transition-state theory on r2SCAN+rVV10 predicts that the reaction [C8H17S]* + Hf(NMe2)4 → NMe2* + [C8H17S]Hf(NMe2)3 (Hf(NMe2)4 = tetrakis(dimethylamido)hafnium) at a full inhibitor layer of 1-octanethiol (bound by OctSH → C8H17S* + ½ H2; 5.7 per nm²) on clean Ru(0001) surface (1.57 nm² slab cell, gas phase at 10 Pa) (remark: not checked against measurements; an inhibitor lifts off the surface, over an unknown barrier; from a constrained structure, not a true saddle; with estimated vibrations) has a lg(A/s⁻¹) for the forward reaction of the adsorbed reactant, T = 250 °C of 8.6 and a log10 k_fwd (k_fwd in s⁻¹, adsorbed reactant) at 250 °C of -67.8.

transition-state theory on r2SCAN+rVV10 gives the reaction MoO2(acac)* + H2 → MoHO(OH)(acac)* on Cu2O(100) with 5.6 bridging OH per nm² (a model of copper's native oxide), carrying the product of O-H* + MoO2(acac)2 → O-MoO2(acac)* + Hacac (1.43 nm² slab cell, gas phase at 10 Pa) (remark: not checked against measurements; the precursor's own reaction is doubtful; with estimated vibrations) a lg(A/s⁻¹) for the forward reaction of the adsorbed reactant, T = 250 °C of 11.1 and a log10 k_fwd (k_fwd in s⁻¹, adsorbed reactant) at 250 °C of -1.0.